Computed values

monoclinic (P21/c) Hf0.5Zr0.5O2 with La on 9.38% of the cation sites and P on 9.38% of the cation sites, stress-free, one quasi-random Hf13Zr13La3P3O64 cell by r²SCAN+rVV10 -> monoclinic angle 96.6 degrees, volume per cation site 36.07 Å³
HfO<sub>2</sub> in the monoclinic P21/c phase, Al substituting on 6.25% of cation sites and H on 3.12% of anion sites, σ = 0, single SQS configuration, Hf<sub>30</sub>Al<sub>2</sub>O<sub>62</sub>H<sub>2</sub> by r²SCAN+rVV10 -> monoclinic angle 99.6 degrees, volume per cation site 33.93 Å³
Hf<sub>0.5</sub>Zr<sub>0.5</sub>O<sub>2</sub>:Sr,Ta (6.25 and 12.5 cat%, respectively) in the monoclinic P21/c phase, σ = 0, single SQS configuration, Hf<sub>13</sub>Zr<sub>13</sub>Ta<sub>4</sub>Sr<sub>2</sub>O<sub>64</sub> by r²SCAN+rVV10 -> monoclinic angle 99.0 degrees, volume per cation site 34.87 Å³
monoclinic (P21/c) Hf0.25Zr0.75O2 with Al on 6.25% of the cation sites and compensating vacancies on 1.56% of the O sites, stress-free, one quasi-random Zr23Hf7Al2O63 cell by r²SCAN+rVV10 -> monoclinic angle 99.3 degrees, volume per cation site 34.63 Å³